Simulation summary

According to LDA, InScAl2N4 in P3m1, No. 156 (at 9 GPa) has a calculated energy gap of 1.72 eV.